First-principles data

Crystal; Space group; Method; Compression modulus [GPa]
MgBeF4; #63; r2SCAN+rVV10; 63